Task: estimate the GGA-PBEsol result for Ca2NiN2 (I4/mmm, no. 139) (sheared by +1.2% between the [001] and [110] axes) (remark: doubtful: it relaxed to a cell whose proportions differ from the given one's by over 8%).
Answer: largest spin moment on one atom 0.912 μB, energy relative to the unstrained cell 0.247 meV/atom and shear stress 0.442 GPa

Q: What does rSCAN give for CsLaTi2O6 (P4/mmm) (remark: doubtful)?
A: The electron effective mass is 0.69 electron masses.

Task: estimate the r²SCAN+D3(BJ) result for dibismuth tritelluride (P-3m1, no. 164) ((0001)-plane biaxial strain: +2%, cell clamped out of plane).
Answer: hole mass (harmonic mean over directions) 0.443 m_e, energy relative to the unstrained cell 6.773 meV/atom and mean in-plane stress, positive in tension 1.494 GPa
In the lab, unstrained Bi2Te3 (R-3m) shows a hole mass of 0.21 m_e (300 K).

Task: estimate the MS-PBEl result for HfSnSe2Te2 (Cm, no. 8) (remark: doubtful: it includes the strain energy of another functional's geometry).
Answer: formation energy -0.60 eV per atom

Task: estimate the DFT-LDA result for FeRh4AuGa2 (P4/mmm, no. 123) ((001) plane strained biaxially by -3%).
Answer: magnetic moment 0.46 μB per atom

Q: What does r²SCAN give for manganese(II) molybdate (P4/nbm, no. 125) (remark: not the ground state)?
A: The onset of strong absorption (10 per μm) is 2.271 eV, the reflectance at 589 nm is 23.23 %, the refractive index at 589 nm is 2.798, the extinction coefficient at 589 nm is 0.392, the refractive index at 193 nm is 2.152 and the extinction coefficient at 193 nm is 1.292.
As measured, MnMoO4 (C2/m) has a refractive index of 2.11 (mean index, strongly birefringent).

Task: estimate the MS-PBEl result for Mn2Pd3Al (P4mm, no. 99) (ferromagnetic (110) sheets with alternating magnetization).
Answer: magnetic moment 0.00 μB per atom

Q: What does HSE06+D3(BJ) give for AlCl3 (P21/c) (at 8 GPa)?
A: The electron effective mass is 0.71 electron masses.

Q: What does r²SCAN give for PbSn4CdSe6 (P2/m, no. 10)?
A: The formation energy is -0.48 eV per atom.

Q: What does PET-OMAD-S (machine-learned potential) give for CaCu6Si2 (P4/mmm, no. 123)?
A: The elastic constant C44 is 73.65 GPa, the Poisson's ratio (Hill average) is 0.313, the longitudinal speed of sound in a polycrystal is 5.242 km/s, the transverse speed of sound in a polycrystal is 2.734 km/s and the elastic Debye temperature is 379.4 K.

Q: What does HSE06+D3 give for C7H3F2N (P21/m, no. 11) (under an applied pressure of 6 GPa)?
A: The calculated smallest direct gap is 4.034 eV and the hole mass (harmonic mean over directions) is 1.971 m_e.

Q: What does vdW-DF3-opt2 give for Na2PdO3 (C2/m, no. 12)?
A: The calculated band gap is 1.09 eV.